Simulation summary

[r²SCAN] LaMgIrZn2 in Imm2: CIELAB lightness L* = 79, CIE 1976 a* coordinate = 5, CIELAB yellow-blue coordinate b* = -3, C* = 6